BCSc₄ (space group #10) | r2SCAN | average of the 6 shortest interatomic distances from the B site: 2.385 angstrom